First-principles data

r2SCAN+rVV10 run on Si-doped tetragonal HfO2 (P42/nmc) with 6.25% of the cation sites substituted, +3% biaxial strain relative to the polar phase's (001) plane, lowest-energy orientation for this phase, one Hf30Si2O64 SQS cell (remark: not checked against measurements; the tetragonal cell is distorted, and is tetragonal only on average) finished: shortest lattice parameter of the pseudocubic cell = 4.978 Å, intermediate pseudocubic lattice constant = 5.137 Å, longest pseudocubic lattice parameter = 5.428 Å
optB88-vdW//rev-vdW-DF2 run on PH3(ads) → PH2(ads) + H(ads) on CoAl(110) with mixed Al/Co termination (remark: the same calculation in rev-vdW-DF2 missed its lab check; the saddle is mainly another motion than the bond's breaking) finished: reaction barrier measured from the adsorbed reactant = 0.10 eV, transition-state energy relative to the gas-phase reactant = -1.52 eV
HSE06 run on an O vacancy with added N near the interface of amorphous SiO2 on amorphous InGaZnO4 (model 2), 1.8 Å into the amorphous SiO2 from interface 2 (remark: one site in one model) finished: total spin magnetization in charge state +1 = 0.00 μB, nearest-neighbour distance of the N atom (N–O), q = +1 = 1.502 Å, q_IAO(N), charge state +1 = -0.67 e
PBEsol run on OH-terminated α-cristobalite SiO2(101) with 4.9 single Si-OH groups per nm², band of the O-H stretch of hydrogen-bonded OH bonded to Hf and Si (one mode per cell) at the reacting site before the step O-HfCl3* + N2H4 → O-HfCl2(NHNH2)* + HCl (earlier: HfCl4 binds at O-H and loses Cl as HCl), 1.6 nm² surface cell (remark: such values missed their lab check in r2SCAN+rVV10) finished: vibrational frequency in the harmonic approximation = 3267 1/cm